Calculated properties

compound & space group & system & method & result & experimental value \\
\hline
NbTaS & P4/nmm, #129 & - & vdW-DF3-opt2 & ρ_calc 10.13 g/cm³; E_hull (compound itself excluded from the hull) 5 meV/atom; N(EF) 0.60 per eV per atom & - \\
In7NbSb8 & F-43m, #216 & - & r²SCAN+rVV10 & atomic volume 34.4 Å³ per atom & - \\
Ni23Ge6Te4 & Amm2, #38 & - & r²SCAN+rVV10 & theoretical energy gap 0.00 eV & - \\
Sr-åkermanite (MgSr2Si2O7) & - & - & r²SCAN+U, at the ground state's structure & predicted position of the Eu(II) 5d state below the host CB edge 0.06 eV & - \\
CdCu4Zr (111) & F-43m, #216 & - & r²SCAN & surface energy per unit area 1.76 J/m² & - \\
InMg11Se4S8 & P1, #1 & NSP calculation & r²SCANh & atomic volume 24.2 Å³ per atom & - \\
GeSi11C12 & Pm & - & HSE06+D3 & theoretical electronic band gap Eg with SOC included 3.05 eV; ρ_calc 3.57 g/cm³; E_hull (compound itself excluded from the hull) 31 meV/atom & - \\
PdMg6 & Cmcm, #63 & - & r²SCAN & atomic volume 20.6 Å³ per atom & - \\
Li11N4H & P6_3mc, #186 & - & r²SCAN & formation energy -0.45 eV atom⁻¹ & - \\
HfBaS3 & Pnma, #62 & - & r²SCAN+rVV10 & theoretical minimum direct band gap 1.53 eV & - \\
RhY2Se & R-3m, #166 & - & r²SCAN & bulk modulus B 79 GPa & - \\
ZrSn3O8 & P21212 & - & r²SCAN & E_hull (compound itself excluded from the hull) 38 meV/atom & - \\
MgB2C2 (112) & Cmce, #64 & - & PBEsol & surface energy per unit area 1.85 J/m² & - \\
GeWO4 & P2_1/c, #14 & - & r²SCAN & ρ_calc 6.55 g/cm³; E_hull (compound itself excluded from the hull) 99 meV/atom; cohesive energy 5.78 eV atom⁻¹ & - \\
NiZn8Ca7O16 & Pmn2_1, #31 & NSP calculation & r²SCANh & theoretical energy gap 2.69 eV & - \\
ZnGeP2 & P-4m2, #115 & - & HSE06 & theoretical minimum direct band gap 1.12 eV; theoretical electronic band gap Eg with SOC included 0.90 eV & ZnGeP2 (I-42d): band gap = 2.2 eV; ZnGeP2 (chalcopyrite, I-42d): smallest direct gap = 2.37 eV (298 K) \\